Simulation summary

sphalerite (zinc sulfide), K at the Zn position | hybrid DFT (HSE06) | r$_{min}$(K–S), charge state q = +1 2.88 angstrom | distance of the K atom from the lattice site, charge +1 1.09 angstrom | r$_{min}$(K–S), charge state q = -1 2.70 angstrom | distance of the K atom from the lattice site, charge -1 0.30 angstrom